Formula & Symmetry & Case & Functional & Result \\
\hline
LaYSi$_2$ & Amm2, No. 38 & - & DFT-LDA & DOS within ~0.4 eV of E$_F$ 0.641 states/eV per atom; LaSi–YSi mixing energy (Cmcm endmembers as reference) 45.30 meV per atom \\
Ti6Ga2P & P-62m & Mn substituting for Ti (12-fold site), 1 in 18 & HSE06 hybrid DFT & DOS within ~0.4 eV of E$_F$ 0.465 states/eV per atom \\
Cr23C6 & Fm-3m & Ge substituting for Cr (12-fold site), 1 in 23 & DFT (PBEsol) & DOS within ~0.4 eV of E$_F$ 0.810 states/eV per atom \\
TaNb$_2$MoGe$_8$ & Pm, No. 6 & Al substitutional on Ge (Al$_{Ge}$) (site 1 of 8), on 1 of 16 sublattice sites & HSE06 hybrid DFT & DOS within ~0.4 eV of E$_F$ 0.396 states/eV per atom \\
Sc$_9$ZrAl$_2$ & P4/mmm, No. 123 & Si substitutional on Al (Si$_{Al}$), on 1 of 4 sublattice sites & BEEF-vdW & DOS within ~0.4 eV of E$_F$ 1.353 states/eV per atom \\
IrSn & P$\bar{3}$m1, No. 164 & Ti substitutional on Sn (Ti$_{Sn}$), on 1 of 18 sublattice sites & r²SCAN+rVV10 & DOS within ~0.4 eV of E$_F$ 0.402 states/eV per atom \\
MgNiN & P42/mmc & Sn substituting for Mg, 1 in 8 & r2SCAN meta-GGA & DOS within ~0.4 eV of E$_F$ 0.554 states/eV per atom \\
YTi$_2$Pd$_9$ & P4/mmm, No. 123 & - & vdW-DF2 & DOS within ~0.4 eV of E$_F$ 0.294 states/eV per atom \\
ordered Sr$_4$As$_{0.5}$P$_{2.5}$ & I$\bar{4}$, No. 82 & Ca substitutional on Sr (Ca$_{Sr}$) (site 1 of 2), 12.5% Ca substitution & r²SCAN+rVV10 & DOS within ~0.4 eV of E$_F$ 0.826 states/eV per atom \\
Y$_2$PtGa$_8$ & P4/mmm, No. 123 & neutral Ga vacancy (V$_{Ga}$) (site 3 of 3), supercell of 33 atoms & SG4 & DOS within ~0.4 eV of E$_F$ 0.348 states/eV per atom \\
Pt$_5$GaP & P4/mmm, No. 123 & - & DFT (PBEsol) & DOS within ~0.4 eV of E$_F$ 0.212 states/eV per atom \\
Ti2WMoTe8 & P-6m2 & neutral Ti vacancy, 48-atom cell & r²SCAN+rVV10 & DOS within ~0.4 eV of E$_F$ 0.278 states/eV per atom \\